Simulation summary

bare TiN(100) surface, reaction [C6H6N]* + MoO2Br2 → Br* + [C6H6N]MoO2Br at a full inhibitor layer of aniline (bound by aniline → C6H6N* + ½ H2; 4.5 per nm²), 1.78 nm² periodic slab model by optB88-vdW//r²SCAN+rVV10 (remark: not checked against measurements; from a constrained structure, not a true saddle; the top may be a constrained point on the way into the layer) → ΔE‡ relative to the separated reactants 1.67 eV
Si–O bond cleavage in Si(NH2)2(OH)-OSiH3 (silicon oxynitride cluster model) by H2O in aqueous solution, associative mechanism, in pure water, 3 extra water molecules treated explicitly by LC-ωPBE-D3(BJ)/SMD//B3LYP-D4 (remark: this method missed its lab check; the change with temperature is unreliable; probably overstates the barrier, as another protonated group would leave first) → base-10 logarithm of the per-bond Eyring rate (s⁻¹) in neat water at 80 °C 1.8, base-10 logarithm of the per-bond Eyring rate (s⁻¹) in neat water at 160 °C 3.3
wurtzite Al0.83Sc0.17N with La on 4.17% of the cation sites, stress-free, one quasi-random Al38Sc8La2N48 cell by r²SCAN+rVV10 → effective coordination number of aluminum 4.0, d_mean(Al), bond length 1.906 Å, effective coordination number of lanthanum 4.0, d_mean(La), bond length 2.300 Å, effective coordination number of scandium 4.0, d_mean(Sc), bond length 2.071 Å
clean Rh(111) surface, surface Rh atom (bonded to 9 Rh, and to Al of the adsorbate; level with the adsorbate-free surface's top heavy atom) beside intact adsorbed AlHMe2, at a coverage of 1.01/nm² by RPBE ΔSCF on r²SCAN+rVV10 geometries (remark: its lab check passed, but had no case like this; at best metastable, as a reacted form is lower) → Rh 3d5/2 core-electron binding energy (CEBE) from EF on a scale anchored to one measured line 306.80 eV, Rh 3d5/2 CLS relative to the substrate component -0.42 eV
aqueous [Ga(C3H2O4)2(H2O)2]⁻, octahedral, singlet, ligand bound by 4 carboxyl O; ligand, in any protonation state: malonate by ωB97M-V/SMD//B3LYP-D4 with no outer waters → lowest Wiberg bond index (WBI) among the Ga–carboxyl O bonds 0.45, largest Wiberg index of the Ga–O bonds to carboxyl donor atoms 0.47, Ga–O(water) Wiberg bond order 0.33
2H-WS2, defect pair of H at an interstitial site and H at an interstitial site (H_{i}–H_{i}), 2H polytype, at the measured lattice, charge 0, atom: S with 3 W at 2.38 to 2.40 Å, 2.1 Å from the defect by r²SCAN ΔSCF (remark: such values missed their lab check, which had only other elements) → S 2p XPS chemical shift relative to the defect-free host 0.07 eV, initial-state component of the sulfur 2p XPS chemical shift, referenced to the defect-free host 0.05 eV, screening contribution to the S 2p binding-energy shift with respect to the pristine crystal 0.02 eV
a-InGaZnO4 (low density, 5.53 g/cc), O atom (bonded to 1 In, 1 Ga and 1 Zn; 3.20 Å from the defect) at interstitial H (charge -1; as H on metal; nearest metals Zn at 1.7 Å, In at 1.9 Å, Zn at 2.9 Å, In at 2.9 Å and In at 3.4 Å) by r2SCAN (remark: not checked against measurements; a learned potential made the glass; usually not the lowest form at this charge; without the cell's charged background, about 0.2 eV higher per unit of positive charge; with the core hole its sign may differ) → initial-state O 1s core-level binding energy shift relative to the O average in the defect-free film -0.13 eV, defect-induced initial-state shift in the O 1s binding energy of the same atom -0.11 eV
amorphous In-Ga-Zn oxide (In:Ga:Zn = 1:3:6), Ga atom (with a share of the trapped electrons; neighbours O at 1.79, 1.85, 1.87 and 1.93 Å; nearest metal In at 3.05 Å; 2.28 Å from the defect) at an O vacancy (charge 0; the missing O was bonded to 2 In, 1 Ga and 1 Zn; nearest metals Zn at 1.8 Å, In at 1.8 Å, Ga at 2.3 Å, In at 2.6 Å and Zn at 3.3 Å) by LAK ΔSCF on r²SCAN geometries (remark: not checked against measurements; a learned potential made the glass; it may ionize in a larger cell) → ΔEB(Ga 2p) with respect to the pristine-film Ga average -0.25 eV
ZrO2 in the polar orthorhombic Pca2_1 structure with Ga replacing 3.12% and Sc replacing 3.12% of the cations, charge-balanced by vacancies on 1.56% of the O sites, stress-free, one Zr30GaScO63 SQS, monodomain, 1 = long axis, 3 = polarization direction with fluorite as the nonpolar reference by r²SCAN+rVV10 → clamped-ion e33 0.62 C/m2, e33 (internal-strain contribution) -2.00 C/m2, frozen-ion elastic constant C33 425 GPa
substitutional gadolinium at the Hf site in the 180° polarization domain wall lying on (010) in Pca2_1 Hf0.5Zr0.5O2, tetragonal distortion pattern retained, polar layers in registry, cations ordered in alternating (001) planes, q = -1, defect at fractional coordinates (0, 0, 0) of the nonpolar parent, 53 Å² of wall per defect, wall migration without O atoms leaving their cation tetrahedra by PBEsol on r²SCAN+rVV10 geometries (remark: not checked against measurements) → barrier to domain-wall motion in the defect-free reference, same wall area 0.127 eV
amorphous oxide of In and Ga in the atomic ratio 1:2, O atom (bonded to 2 In and 1 Ga; 3.87 Å from the defect) at an O vacancy (charge +2; the missing O was bonded to 1 In and 2 Ga; nearest metals In at 1.9 Å, Ga at 2.0 Å, Ga at 2.1 Å, In at 3.3 Å and In at 3.4 Å) by HSE06 on r²SCAN geometries (remark: such values missed their lab check; a learned potential made the glass; includes a lasting rearrangement of the glass) → C_Q(¹⁷O) 5.33 MHz
vacancy-compensated Sr-doped Pca2₁ Hf0.5Zr0.5O2, Sr on 3.12% of cation sites and vacancies on 1.56% of O sites, (001) film with εxx = εyy = +3% in the film plane, one quasirandom Zr16Hf15SrO63 supercell, monodomain, index 1 for the long axis, index 3 for the polarization direction relative to fluorite by LDA (remark: not checked against measurements) → C11 229 GPa, C22 340 GPa, C33 321 GPa, C23 102 GPa, C13 73 GPa, C12 60 GPa
amorphous HfO2 with 6.7 OH per nm², reaction O-H* + Hf(NMe2)4 → O-Hf(NMe2)3* + HNMe2 (Hf(NMe2)4 = tetrakis(dimethylamido)hafnium) at a full inhibitor layer of ethanethiol (bound by EtSH + OH* → C2H5S* + H2O; 3.3 per nm²), 1.19 nm² cell by ωB97M-V//r²SCAN+rVV10 (remark: not checked against measurements; from a constrained structure, not a true saddle; one patch of a glass that a learned potential made) → ΔE‡ relative to the separated reactants 0.08 eV, activation barrier relative to the adsorbed state 1.08 eV, transition-state energy difference between the inhibited and uninhibited surfaces (inhibited − uninhibited, each at its best site) 2.21 eV
gas-phase dissociation SiH3(iPr-amd)⁻ → SiH3⁻ + iPr-amd, iPr-amd: N,N'-diisopropylacetamidinato by ωB97M-V//ωB97X-D3(BJ) (remark: not checked against measurements; the ion is at best metastable; a dipole-bound anion wouldn't show in this basis) → ΔE of dissociation at 0 K 1.74 eV
single F atom inserted into amorphous Ru50Ta50, one structural model, energetically preferred site, distances to Ta: 2.09, 2.20, 2.30, 2.42 Å by r2SCAN (remark: a learned potential made the glass) → vibrational frequency ν_min of F (lowest of 3 modes, fixed host) 214 cm-1, middle of the three F normal-mode frequencies in a rigid host 296 cm-1, ω_max of the three F vibrational modes in the frozen-host approximation 427 cm-1
amorphous SiO2 with 4.1 OH per nm², reaction O-H* + Hf(OtBu)4 → O-Hf(OtBu)3* + tBuOH (Hf(OtBu)4 = tetrakis(tert-butoxo)hafnium) at a full inhibitor layer of butylphosphonic acid (bound by BuPO3H2 + OH* → PC4H10O3* + H2O; 3.4 per nm²), less one molecule per cell,, 1.45 nm² cell, gas at 10 Pa by transition-state theory on optB88-vdW//r²SCAN+rVV10 (remark: not checked against measurements; from a constrained structure, not a true saddle; one patch of a glass that a learned potential made; the separated products may be too high; the slab has a lower form; with estimated vibrations) → base-10 logarithm of the per-site net rate in s⁻¹ at 150 °C, assuming no competing reactions -12.5, base-10 logarithm of the per-site net rate in s⁻¹ at 250 °C, assuming no competing reactions -11.7, base-10 logarithm of the per-site net rate in s⁻¹ at 350 °C, assuming no competing reactions -11.1